DFT results

barium aluminate (BaAl2O4) (P6322, no. 182) by DFT-r2SCAN → strain ε at the optimal simple lattice match with Si(001) 14.0 %